DFT results

When the product complex of the gas-phase ligand exchange PtHCl(CO)2 + AlH3 → PtH2(CO)2 + AlH2Cl (singlet) is calculated with ωB97X-D3(BJ), the distance between the Pt and Cl atoms whose bond is broken in the reaction is 3.89 Å, the Mayer bond order for the platinum–chlorine bond that undergoes cleavage in the reaction is 0.00, the distance between the Al and H atoms whose bond is broken in the reaction is 1.83 Å, the Mayer bond order for the aluminum–hydrogen bond that undergoes cleavage in the reaction is 0.44, the r(Pt–H) for the bond made in the reaction is 1.76 Å and the Pt-H MBO (bond formed on reaction) is 0.46.